DFT results

The (100) surface of beta-RbCrCl<sub>3</sub> in No. 12 (6.0 Å thin film) was studied in r2SCAN+rVV10 (remark: not the ground state), where its highest spin magnetic moment among all atomic sites equals 3.594 μB. Within PBEsol, a slab cut parallel to the (110) plane of HfTiMoNi intermetallic (~9 Å thick, outermost Ni replaced by Co) (remark: doubtful) is found to have a highest spin magnetic moment among all atomic sites of 0.152 μB. Within HISS, the (010) surface of orthorhombic AgNi<sub>2</sub>GaF<sub>8</sub> (silver nickel gallium fluoride) in No. 65 (10.1 Å thin film) is found to have a highest spin magnetic moment among all atomic sites of 1.819 μB. Measurements on GdAlO3 (Pnma) find an ordered moment of 6.1 μB (for Gd, below 0.83 of the Néel temperature, neutron diffraction). GdAlO3 in R-3c was studied in HSE06, where its highest spin magnetic moment among all atomic sites equals 6.849 μB.